Calculated properties

r2SCAN predicts that CoKCsH3 (P-3, no. 147) has a heat of formation of -0.1 eV per atom.
r2SCAN predicts that Co4Mg3Ge3 (I4/mmm, no. 139) has a heat of formation of -0.1 eV per atom.
LDA gives CoPd7Ga4 (Pm) a heat of formation of -0.6 eV per atom.
r2SCAN+rVV10 predicts that Cr2Y2S5 (P2_1/m, no. 11) has a heat of formation of -1.7 eV per atom.